Relaxed structures from a DFT study of O on P's site at the P core of the 30° Shockley partial in GaP (F-43m)

They can include metastable forms and reference structures, such as a clean host or a free molecule. Learned potentials proposed many of the starting structures, and made any amorphous part.

The defect in the dipole's cell (Ga288OP287, charge +1), relaxed in r2SCAN:
576
Lattice="20.6184 -18.908 0.9328 19.5518 18.908 -0.8187 0 0 15.4207" pbc="T T T"
P 12.019 9.033 -0.341
Ga 27.623 9.861 -0.282
P 16.522 5.884 -0.175
Ga 25.432 6.697 -0.185
P 18.738 9.031 -0.159
P 25.414 9.05 -0.198
Ga 14.259 9.817 -0.229
Ga 20.966 9.82 -0.151
P 14.285 12.189 -0.21
P 21.062 2.743 -0.06
Ga 16.57 3.524 -0.111
Ga 23.272 3.538 -0.077
P 23.221 5.895 -0.139
Ga 18.753 6.669 -0.142
P 20.978 12.179 -0.122
Ga 16.529 12.967 -0.136
Ga 23.202 12.975 -0.146
P 16.591 15.332 -0.061
P 23.235 15.329 -0.075
Ga 18.839 16.132 -0.031
P 12.277 -0.436 0.096
Ga 21.171 0.385 0.051
Ga 12.446 -2.78 0.267
Ga 25.813 -2.764 0.255
P 28.167 -6.69 0.4
Ga 10.283 -5.916 0.416
P 10.261 -3.577 0.419
P 30.426 -3.474 0.422
Ga 30.405 -5.87 0.495
P 8.072 -6.706 0.57
Ga 5.893 -2.755 0.712
Ga 32.696 -2.711 0.812
P 6.048 -0.404 0.841
Ga 3.864 0.39 0.881
P 39.63 -0.406 1.038
Ga 37.429 0.402 1.09
P 4.091 2.747 1.15
P 32.847 -0.35 1.184
Ga 6.381 3.458 1.225
P 6.407 5.848 1.315
Ga 33.163 3.63 1.434
P 33.202 5.972 1.468
Ga 8.647 6.637 1.503
P 10.979 2.686 1.646
P 30.953 2.899 1.62
Ga 28.745 6.765 1.625
P 28.739 9.103 1.63
Ga 10.895 9.838 1.563
Ga 13.194 3.516 1.744
P 13.161 5.883 1.664
P 26.553 5.919 1.734
Ga 15.395 6.67 1.739
P 15.386 9.036 1.711
Ga 24.295 9.823 1.74
P 9.059 -0.529 1.782
P 17.708 2.743 1.84
Ga 26.592 3.562 1.807
P 19.877 5.885 1.795
Ga 22.098 6.674 1.789
P 22.076 9.031 1.774
Ga 17.621 9.818 1.765
P 17.64 12.183 1.792
P 24.294 12.174 1.768
Ga 19.874 12.972 1.813
P 28.881 -0.395 1.934
P 24.395 2.75 1.855
Ga 19.931 3.526 1.855
P 19.925 15.334 1.889
Ga 22.159 16.136 1.875
P 15.59 -0.399 1.992
P 22.306 -0.408 1.988
Ga 11.152 0.336 2.029
Ga 17.814 0.386 1.973
Ga 24.506 0.392 1.975
P 18.017 -16.14 2.105
Ga 20.25 -15.347 2.079
P 20.228 -3.546 2.107
Ga 15.754 -2.752 2.12
Ga 22.448 -2.766 2.119
P 20.303 -12.986 2.159
Ga 15.871 -12.167 2.214
Ga 22.54 -12.207 2.174
P 15.869 -9.816 2.235
P 22.554 -9.843 2.203
Ga 18.093 -9.039 2.198
P 18.066 -6.683 2.181
P 24.779 -6.703 2.226
Ga 13.601 -5.897 2.248
Ga 20.289 -5.904 2.172
P 13.55 -3.546 2.203
P 26.968 -3.548 2.215
Ga 30.932 0.637 2.233
Ga 24.792 -9.071 2.25
Ga 11.405 -9.016 2.349
Ga 27.012 -5.915 2.299
Ga 29.194 -2.726 2.264
P 29.282 -9.883 2.397
P 11.379 -6.663 2.357
Ga 9.151 -2.752 2.359
P 31.535 -6.682 2.451
Ga 6.956 -5.943 2.52
Ga 33.786 -5.922 2.641
P 6.972 -3.608 2.586
P 33.842 -3.552 2.715
Ga 36.11 -2.779 2.808
P 2.771 -0.404 2.825
Ga 7.229 0.371 2.824
Ga 0.569 0.399 2.882
P 36.334 -0.416 3.001
Ga 34.151 0.38 3.077
P 7.485 2.714 3.196
P 34.254 2.766 3.305
Ga 32.093 6.756 3.41
Ga 9.765 3.435 3.489
P 9.774 5.829 3.468
P 29.859 6.035 3.54
P 12.017 9.034 3.516
Ga 29.878 3.717 3.556
Ga 12.01 6.652 3.564
Ga 14.258 9.816 3.627
Ga 27.626 9.85 3.581
P 14.283 12.188 3.645
P 14.349 2.735 3.705
P 27.726 2.767 3.715
P 16.525 5.887 3.683
P 23.223 5.893 3.717
Ga 18.755 6.671 3.715
Ga 25.434 6.694 3.667
P 18.737 9.032 3.697
P 25.413 9.046 3.658
Ga 20.965 9.82 3.705
P 20.975 12.18 3.735
Ga 16.526 12.965 3.722
Ga 23.2 12.972 3.711
P 21.066 2.742 3.794
Ga 16.578 3.525 3.752
Ga 23.275 3.536 3.776
P 16.583 15.33 3.802
P 23.241 15.332 3.785
Ga 18.826 16.13 3.829
P 18.981 -0.402 3.901
P 25.608 -0.407 3.929
Ga 14.467 0.381 3.928
Ga 21.19 0.385 3.903
Ga 27.795 0.387 3.872
P 21.349 -16.142 3.997
Ga 23.597 -15.354 4.011
Ga 16.916 -15.336 4.048
P 16.893 -3.543 4.043
Ga 19.105 -2.758 4.024
P 12.243 -0.416 4.025
P 16.969 -12.976 4.121
P 23.652 -12.992 4.101
Ga 19.196 -12.191 4.093
P 19.204 -9.831 4.122
Ga 21.434 -9.052 4.125
P 21.413 -6.691 4.108
Ga 16.949 -5.899 4.107
Ga 23.644 -5.918 4.137
P 23.586 -3.555 4.067
Ga 12.426 -2.764 4.132
Ga 25.81 -2.762 4.106
Ga 25.903 -12.232 4.162
P 25.923 -9.855 4.187
P 12.538 -9.812 4.244
Ga 14.759 -9.035 4.172
P 14.733 -6.686 4.158
P 28.173 -6.679 4.249
P 30.441 -3.452 4.25
Ga 28.163 -9.064 4.296
Ga 10.261 -5.885 4.308
Ga 30.412 -5.851 4.339
P 10.216 -3.519 4.321
P 8.063 -6.715 4.429
Ga 5.919 -2.794 4.549
Ga 32.735 -2.744 4.644
P 6.093 -0.428 4.723
Ga 31.015 0.634 4.734
Ga 3.89 0.397 4.777
P 39.607 -0.408 4.905
P 33.068 -0.41 5.02
Ga 37.418 0.404 4.958
P 4.08 2.761 5.011
Ga 6.34 3.541 5.088
Ga 33.196 3.639 5.249
P 6.391 5.903 5.182
P 33.212 5.98 5.314
P 31.001 2.883 5.423
Ga 8.645 6.652 5.355
Ga 10.895 9.847 5.416
P 10.939 2.666 5.507
P 13.149 5.868 5.52
Ga 28.747 6.754 5.487
P 28.743 9.088 5.495
Ga 13.186 3.496 5.597
Ga 26.596 3.557 5.623
P 26.553 5.913 5.588
Ga 15.388 6.662 5.594
Ga 22.102 6.674 5.643
P 15.38 9.029 5.568
P 22.075 9.03 5.63
Ga 17.617 9.813 5.622
Ga 24.294 9.815 5.595
P 17.635 12.178 5.65
P 24.288 12.166 5.627
P 17.726 2.745 5.695
P 24.398 2.748 5.711
Ga 19.943 3.531 5.71
P 19.882 5.888 5.65
Ga 19.867 12.967 5.67
P 19.915 15.33 5.744
Ga 22.143 16.134 5.727
P 15.679 -0.407 5.824
P 29.082 -0.339 5.771
Ga 17.876 0.389 5.817
Ga 24.511 0.391 5.841
Ga 20.244 -15.341 5.933
P 22.308 -0.407 5.858
P 18.013 -16.137 5.957
P 20.303 -12.98 6.012
Ga 22.539 -12.196 6.028
P 18.068 -6.681 6.038
Ga 20.292 -5.903 6.029
P 13.58 -3.568 6.028
P 20.232 -3.544 5.966
Ga 15.78 -2.762 5.965
Ga 22.453 -2.765 5.976
Ga 11.171 0.35 6.015
Ga 15.881 -12.164 6.062
P 15.873 -9.814 6.092
P 22.557 -9.834 6.057
Ga 24.797 -9.062 6.104
Ga 18.097 -9.037 6.054
P 24.789 -6.692 6.079
Ga 13.618 -5.92 6.092
Ga 27.026 -5.9 6.148
P 26.996 -3.526 6.061
Ga 29.228 -2.689 6.094
Ga 11.42 -9.064 6.184
P 11.41 -6.727 6.178
P 29.282 -9.872 6.251
P 31.534 -6.675 6.302
Ga 6.952 -5.969 6.381
Ga 9.16 -2.889 6.356
Ga 33.788 -5.931 6.501
P 6.949 -3.627 6.46
P 33.843 -3.562 6.577
Ga 36.107 -2.776 6.673
P 2.729 -0.404 6.676
Ga 0.539 0.404 6.734
Ga 7.061 0.4 6.72
P 36.325 -0.409 6.889
Ga 34.153 0.441 6.929
P 9.147 -0.599 7.044
P 7.457 2.73 7.03
P 34.264 2.799 7.153
Ga 29.88 3.64 7.349
P 9.765 5.837 7.321
Ga 32.099 6.754 7.26
Ga 9.755 3.449 7.352
P 29.88 5.979 7.388
Ga 12.007 6.653 7.418
P 12.015 9.036 7.369
Ga 27.622 9.83 7.439
P 16.53 5.893 7.537
Ga 25.432 6.685 7.519
P 25.41 9.035 7.513
Ga 14.258 9.814 7.485
P 14.284 12.185 7.506
P 14.37 2.736 7.554
P 27.717 2.787 7.562
Ga 16.591 3.535 7.601
Ga 23.276 3.535 7.628
P 23.22 5.891 7.573
Ga 18.758 6.674 7.57
P 18.737 9.033 7.553
Ga 20.963 9.817 7.561
P 20.968 12.176 7.591
Ga 16.528 12.965 7.581
Ga 23.19 12.962 7.566
P 23.21 15.318 7.638
Ga 27.889 0.439 7.658
P 21.067 2.742 7.652
P 16.587 15.332 7.662
Ga 18.834 16.132 7.692
P 12.469 -0.449 7.823
P 18.975 -0.4 7.779
P 25.691 -0.397 7.769
Ga 14.622 0.39 7.751
Ga 21.186 0.384 7.77
P 21.336 -16.138 7.854
Ga 16.937 -15.328 7.906
Ga 23.58 -15.345 7.871
P 16.894 -3.543 7.905
P 23.604 -3.547 7.922
Ga 19.107 -2.757 7.882
P 16.975 -12.97 7.977
P 23.645 -12.984 7.958
Ga 19.203 -12.188 7.951
Ga 25.891 -12.213 8.034
P 19.21 -9.828 7.978
Ga 14.757 -9.039 8.029
Ga 21.441 -9.049 7.984
P 14.731 -6.688 8.02
P 21.422 -6.687 7.964
Ga 16.949 -5.9 7.966
Ga 23.655 -5.913 7.993
Ga 12.495 -2.812 7.968
Ga 25.834 -2.759 7.953
P 12.531 -9.809 8.114
P 25.918 -9.843 8.051
P 28.169 -6.68 8.105
Ga 10.318 -6.055 8.148
P 10.347 -3.745 8.146
P 30.424 -3.466 8.103
Ga 28.161 -9.065 8.154
Ga 30.408 -5.866 8.196
P 8.073 -6.742 8.281
Ga 5.867 -2.795 8.402
Ga 32.699 -2.78 8.49
P 5.905 -0.423 8.571
Ga 3.76 0.416 8.65
P 32.966 -0.403 8.808
P 39.629 -0.407 8.788
Ga 37.432 0.405 8.831
P 4.06 2.766 8.868
Ga 6.333 3.527 8.947
P 6.387 5.891 9.041
Ga 33.223 3.649 9.105
Ga 30.982 0.644 9.217
P 33.211 5.983 9.17
Ga 8.641 6.643 9.217
P 9.213 -0.608 9.307
P 10.982 2.687 9.337
P 30.994 2.925 9.302
Ga 28.758 6.735 9.333
Ga 10.893 9.837 9.274
Ga 13.206 3.518 9.441
P 13.159 5.883 9.37
P 26.557 5.917 9.444
Ga 15.395 6.67 9.449
P 15.384 9.036 9.426
P 28.748 9.077 9.351
Ga 24.297 9.82 9.449
Ga 26.591 3.565 9.485
P 19.88 5.888 9.506
Ga 22.1 6.676 9.498
P 22.078 9.032 9.485
Ga 17.62 9.817 9.479
P 17.638 12.181 9.509
P 24.297 12.172 9.475
Ga 19.872 12.969 9.53
P 17.718 2.744 9.554
P 24.401 2.749 9.563
Ga 19.938 3.531 9.566
P 19.922 15.331 9.608
Ga 22.154 16.134 9.595
P 15.648 -0.404 9.733
P 22.336 -0.404 9.704
P 28.993 -0.386 9.689
Ga 11.306 0.358 9.674
Ga 17.855 0.389 9.701
Ga 24.546 0.393 9.678
P 18.017 -16.136 9.822
Ga 20.25 -15.342 9.801
P 20.239 -3.542 9.822
Ga 15.784 -2.76 9.831
Ga 22.462 -2.763 9.829
P 20.303 -12.981 9.874
Ga 15.886 -12.163 9.919
Ga 22.54 -12.201 9.894
P 15.874 -9.814 9.948
P 22.557 -9.837 9.918
Ga 18.099 -9.037 9.909
P 18.072 -6.681 9.894
P 24.787 -6.694 9.941
Ga 20.296 -5.901 9.884
P 13.587 -3.571 9.905
P 26.991 -3.534 9.923
Ga 24.796 -9.065 9.972
Ga 13.618 -5.923 9.959
Ga 27.023 -5.91 10.009
Ga 9.198 -2.89 9.993
Ga 29.236 -2.755 9.98
P 29.279 -9.879 10.109
Ga 11.42 -9.059 10.074
P 11.407 -6.716 10.099
P 31.53 -6.683 10.16
Ga 6.962 -5.955 10.219
P 6.982 -3.613 10.271
Ga 33.781 -5.931 10.357
P 33.827 -3.554 10.431
Ga 7.224 0.355 10.378
Ga 36.093 -2.781 10.525
P 2.759 -0.41 10.598
Ga 0.558 0.4 10.637
P 36.264 -0.407 10.726
Ga 34.094 0.458 10.782
P 7.502 2.684 10.85
P 34.251 2.807 11.019
Ga 32.106 6.742 11.127
Ga 9.773 3.42 11.197
P 9.773 5.816 11.172
P 12.014 9.027 11.227
Ga 29.847 3.656 11.259
P 29.878 5.986 11.252
Ga 12.007 6.642 11.275
Ga 14.254 9.814 11.342
Ga 27.631 9.857 11.29
P 14.341 2.731 11.41
P 27.697 2.787 11.429
P 16.523 5.884 11.392
P 23.225 5.898 11.426
Ga 18.754 6.671 11.426
Ga 25.435 6.7 11.376
P 18.74 9.032 11.408
P 25.418 9.053 11.368
Ga 20.969 9.822 11.417
P 14.277 12.19 11.364
P 20.986 12.183 11.445
Ga 16.521 12.966 11.436
Ga 23.213 12.977 11.42
P 21.068 2.744 11.504
Ga 16.575 3.523 11.461
Ga 23.275 3.541 11.482
P 16.574 15.333 11.516
P 23.267 15.335 11.485
Ga 18.821 16.128 11.545
P 18.99 -0.402 11.629
P 25.659 -0.406 11.638
Ga 14.463 0.381 11.63
Ga 21.197 0.387 11.613
Ga 27.835 0.446 11.59
P 21.347 -16.141 11.722
Ga 23.597 -15.356 11.747
Ga 19.11 -2.759 11.738
P 12.23 -0.433 11.702
Ga 16.935 -15.326 11.765
P 16.968 -12.969 11.837
P 23.65 -12.994 11.825
Ga 19.199 -12.187 11.809
P 19.205 -9.827 11.836
Ga 21.436 -9.049 11.841
P 21.418 -6.687 11.822
Ga 16.953 -5.902 11.822
P 16.898 -3.546 11.764
P 23.599 -3.548 11.781
Ga 12.452 -2.778 11.808
Ga 25.828 -2.768 11.819
Ga 25.902 -12.24 11.908
P 25.921 -9.863 11.913
Ga 14.761 -9.04 11.888
P 14.736 -6.69 11.88
Ga 23.65 -5.913 11.852
P 12.542 -9.828 11.976
Ga 28.16 -9.073 12.013
P 28.166 -6.688 11.965
Ga 10.264 -5.879 12.014
P 10.236 -3.498 11.999
P 30.423 -3.481 11.98
P 8.067 -6.701 12.138
Ga 30.406 -5.882 12.059
Ga 5.945 -2.776 12.241
Ga 32.694 -2.774 12.358
P 6.269 -0.437 12.412
Ga 4.012 0.375 12.494
P 39.565 -0.408 12.632
P 32.936 -0.396 12.683
Ga 37.368 0.408 12.685
P 4.12 2.741 12.723
Ga 6.404 3.445 12.82
P 6.416 5.836 12.902
Ga 33.211 3.648 12.988
P 33.207 5.982 13.042
Ga 8.652 6.635 13.068
Ga 10.894 9.836 13.13
Ga 30.959 0.646 13.169
P 10.89 2.588 13.209
P 30.982 2.929 13.185
P 13.131 5.833 13.228
Ga 28.751 6.747 13.197
P 28.744 9.088 13.199
Ga 13.149 3.445 13.304
P 26.551 5.923 13.299
Ga 15.373 6.642 13.303
P 15.375 9.016 13.278
P 22.089 9.044 13.34
Ga 17.613 9.807 13.331
Ga 24.31 9.844 13.305
P 24.322 12.205 13.335
P 17.718 2.745 13.405
P 24.387 2.75 13.418
Ga 19.939 3.532 13.419
Ga 26.575 3.573 13.361
P 19.885 5.892 13.36
Ga 22.106 6.684 13.353
P 17.638 12.174 13.357
Ga 19.873 12.966 13.378
P 19.931 15.328 13.448
Ga 22.167 16.131 13.432
P 15.633 -0.404 13.546
Ga 17.844 0.389 13.531
Ga 24.504 0.393 13.54
P 22.305 -0.408 13.559
P 28.966 -0.394 13.562
Ga 10.95 0.21 13.627
P 18.004 -16.137 13.68
Ga 20.243 -15.343 13.655
P 20.298 -12.982 13.729
Ga 22.536 -12.201 13.748
Ga 20.29 -5.904 13.742
P 13.557 -3.55 13.747
P 20.23 -3.545 13.68
Ga 15.762 -2.76 13.677
Ga 22.451 -2.766 13.687
Ga 15.88 -12.163 13.782
P 15.87 -9.813 13.81
P 22.554 -9.838 13.772
Ga 24.794 -9.068 13.824
Ga 18.095 -9.037 13.768
P 18.066 -6.681 13.754
P 24.784 -6.698 13.795
Ga 13.61 -5.903 13.804
P 26.984 -3.54 13.786
Ga 11.413 -9.04 13.904
P 11.396 -6.692 13.902
Ga 27.02 -5.914 13.869
Ga 29.227 -2.761 13.854
O 9.224 -0.673 13.851
P 29.282 -9.885 13.962
P 31.53 -6.684 14.021
Ga 9.191 -2.62 13.97
Ga 6.991 -5.891 14.091
Ga 33.777 -5.918 14.216
P 7.007 -3.525 14.165
P 33.817 -3.54 14.302
Ga 36.086 -2.774 14.384
P 2.772 -0.41 14.356
Ga 0.571 0.401 14.423
Ga 7.534 0.189 14.453
P 36.234 -0.401 14.595
Ga 34.042 0.445 14.718
P 7.575 2.603 14.749
P 34.239 2.801 14.893
P 9.782 5.834 15.03
Ga 32.088 6.761 14.991
Ga 9.792 3.451 15.079
P 29.866 5.991 15.107
Ga 12.015 6.651 15.13
Ga 29.846 3.654 15.156
P 14.341 2.729 15.265
P 27.687 2.784 15.281
Ga 14.476 0.376 15.44
Ga 27.793 0.435 15.446
P 18.957 -0.4 15.482
P 25.619 -0.406 15.477
P 21.355 -16.143 15.561
Ga 23.608 -15.362 15.581
Ga 16.92 -15.332 15.626
P 23.589 -3.554 15.633
P 16.876 -3.538 15.618
Ga 19.092 -2.757 15.592
P 16.966 -12.974 15.694
P 23.655 -12.998 15.666
Ga 19.195 -12.191 15.664
Ga 25.908 -12.243 15.741
P 19.204 -9.832 15.69
Ga 21.435 -9.053 15.695
Ga 14.749 -9.029 15.744
P 14.719 -6.676 15.733
P 21.415 -6.692 15.675
Ga 16.939 -5.895 15.678
Ga 23.645 -5.917 15.705
P 25.923 -9.865 15.759
P 12.524 -9.798 15.826
Ga 28.161 -9.075 15.865
